Calculated properties

r2SCAN+rVV10 run on clean TiN(100) surface, reaction phenol → OPh* + H* (by O-H scission, with the H going to the surface's N), 1.16 nm² cell finished: length of the H-N bond created by the reaction, measured in the product = 1.03 angstrom
r2SCAN on r2SCAN+rVV10 geometries run on a free-standing (101) film of 3 cation layers cut from non-polar orthorhombic (Pbcn) Hf0.5Zr0.5O2, indexed on a 4.9 × 5.7 × 5.2 Å cell, Hf and Zr in alternate planes, bare (remark: not checked against measurements; the film left that phase as it relaxed, and what it became depends on the search) finished: slab energy in excess of the bulk crystal divided by the total area of both surfaces = 1.305 J m-2, E − E(bulk monoclinic P21/c) = 1218.0 meV per cation, magnitude of the vacuum-level offset between the two faces = 0.03 eV
RPBE run on the (10-12)[1-210] symmetric tilt grain boundary in hcp Re (remark: not checked against measurements) finished: separation energy = 5.63 J m-2
rev-vdW-DF2//r2SCAN+rVV10 run on CO on H-terminated Si0.5Ge0.5(100)-(2×1), with one H per dimer atom, coverage 0.82 per nm², intact (remark: not checked against measurements; one random arrangement of the alloy; at best metastable, as a reacted form is lower in r2SCAN+rVV10) finished: E_ads (negative for stable adsorption) = -0.14 eV
transition-state theory on ωB97M-V//r2SCAN+rVV10 run on amorphous HfO2 with 6.7 OH/nm², HfCl4 adsorbed on a full inhibitor layer of pyrrole (bound by pyrrole + OH* → C4H4N* + H2O; 3.3 per nm²), 1.19 nm² cell (remark: not checked against measurements; one patch of a glass that a learned potential made; with estimated vibrations) finished: Arrhenius E_des for intact molecular desorption at 250 °C = 1.02 eV, lg(k_des/s⁻¹), molecular desorption, T = 150 °C = 6.1, lg(k_des/s⁻¹), molecular desorption, T = 250 °C = 8.4, lg(k_des/s⁻¹), molecular desorption, T = 350 °C = 10.0
RPBE on r2SCAN geometries run on tetragonal N3Nb4 (I4/mmm), V_Nb migration, self-diffusion, rich limits set by the pure elements or spontaneous vacancies, ignoring other compounds (remark: the same calculation in r2SCAN missed its lab check; diffusion in real samples may be far faster) finished: activation energy of diffusion with equilibrium vacancies, Nb-rich = 4.37 eV, activation energy of diffusion with equilibrium vacancies, N-rich = 3.00 eV
transition-state theory on r2SCAN+rVV10 run on amorphous SiCN:H dielectric whose H atomic fraction is 39% (represented by Si36N22C28H54), one NH3 molecule, at one cell's bottleneck, in a ring of 13 Si, 10 C and 3 N atoms, centred 1.84 Å from the nearest atom of the undisturbed glass, closest contact H to H 2.01 Å (remark: not checked against measurements; the glass is a bond-switching model; may hold only below about 10^4 Pa; uncertain by an order of magnitude or more; a real film may be far more permeable) finished: log10 permeability coefficient (mol m⁻¹ s⁻¹ Pa⁻¹) for that cell at 25 °C, dilute gas = -22.7
r2SCAN+rVV10 run on gadolinium and cerium co-doped monoclinic HfO2 (P21/c) on 12.5% and 6.25% of cation sites respectively, with 3.12% of O sites vacant for charge compensation, stress-free, one quasi-random Hf26Gd4Ce2O62 cell finished: effective coordination number of gadolinium = 6.6, mean bond distance of Gd to its bonded neighbours = 2.306 angstrom, effective coordination number of hafnium = 6.5, mean bond distance of Hf to its bonded neighbours = 2.122 angstrom, effective coordination number of cerium = 6.6, mean bond distance of Ce to its bonded neighbours = 2.270 angstrom